DFT results

crystal; space group; system; method; remark; result
BaTaO3; Cmmm; on the lattice of SrTaO3; r²SCAN; -; "average nearest-neighbor distance ⟨dNN⟩ 2.180 Å; average distance from the Ba site to its 12 nearest neighbors 2.848 Å"
MnNiO2; #65; in the unit cell of MgNiO2; PBEsol; doubtful; average nearest-neighbor distance ⟨dNN⟩ 2.071 Å
HgAlSeI; #156; in the unit cell of HgAlTeI; HSE06; -; "average nearest-neighbor distance ⟨dNN⟩ 2.911 Å; average distance from the Se site to its 3 nearest neighbors 2.574 Å"
AgIrS2; #160; in the unit cell of KIrS2; r²SCAN; -; "average nearest-neighbor distance ⟨dNN⟩ 2.559 Å; average distance from the Ag site to its 16 nearest neighbors 3.537 Å"
TaCo2B2; #139; (110) in-plane biaxial strain of -2.25%, no out-of-plane cell relaxation; r²SCAN; -; "average nearest-neighbor distance ⟨dNN⟩ 2.022 Å; shortest bond length from Ta to its first coordination sphere 2.484 Å; distance from tantalum to the furthest atom in its first coordination sphere 2.643 Å"
BaMg2AgGa; I4mm; on the lattice of BaMg2InGa; r²SCAN; -; "average nearest-neighbor distance ⟨dNN⟩ 2.985 Å; average distance from the Ag site to its 5 nearest neighbors 2.922 Å"
SrInGaSnO6; #146; in the unit cell of SrAlInSnO6; r²SCAN; -; "average nearest-neighbor distance ⟨dNN⟩ 2.037 Å; average distance from the Ga site to its 6 nearest neighbors 2.001 Å"
ScGeSe3; #36; (010) in-plane biaxial strain of +1%, no out-of-plane cell relaxation; r2SCAN+rVV10; -; "average nearest-neighbor distance ⟨dNN⟩ 2.572 Å; shortest bond length from Se to its first coordination sphere 2.484 Å; distance from selenium to the furthest atom in its first coordination sphere 3.055 Å"
NiCo2GeSi2; #99; in the unit cell of RuCo2GeSi2; r²SCAN; -; "average nearest-neighbor distance ⟨dNN⟩ 2.434 Å; average distance from the Ni site to its 14 nearest neighbors 2.676 Å"
Ni2SiO4 spinel; -; (111) in-plane biaxial strain of +3%, no out-of-plane cell relaxation; HSE06; -; "average nearest-neighbor distance ⟨dNN⟩ 1.797 Å; shortest bond length from Si to its first coordination sphere 1.674 Å; distance from silicon to the furthest atom in its first coordination sphere 1.677 Å"
LuNiGa; P-6m2; on the lattice of LaNiGa; r²SCAN; -; "average nearest-neighbor distance ⟨dNN⟩ 2.707 Å; average distance from the Lu site to its 12 nearest neighbors 3.192 Å"
CdLa2N2; #139; -; r²SCAN; doubtful: two programs disagree under PBEsol; "average nearest-neighbor distance ⟨dNN⟩ 2.431 Å; lattice constant c 14.29 Å; average distance from the Cd site to its 2 nearest neighbors 2.447 Å"
AuSn2; #166; +1.5% [11-20]/[0001] shear strain; r²SCAN; -; "average nearest-neighbor distance ⟨dNN⟩ 2.890 Å; shortest bond length from Sn to its first coordination sphere 2.890 Å; distance from tin to the furthest atom in its first coordination sphere 3.457 Å"
tetradymite (Bi2Te2S); -; +1.12% [1-100]/[0001] shear strain; r2SCAN+rVV10; -; "average nearest-neighbor distance ⟨dNN⟩ 3.015 Å; shortest bond length from Bi to its first coordination sphere 3.004 Å; distance from bismuth to the furthest atom in its first coordination sphere 3.033 Å"
Sr2Rh3Al; R-3m; on the lattice of Ca2Rh3Al; r²SCAN; -; "average nearest-neighbor distance ⟨dNN⟩ 2.690 Å; average distance from the Sr site to its 16 nearest neighbors 3.163 Å"
PbSiS2Se2; #5; in the unit cell of GeSiS2Se2; r²SCAN; -; "average nearest-neighbor distance ⟨dNN⟩ 2.228 Å; average distance from the Pb site to its 4 nearest neighbors 2.581 Å"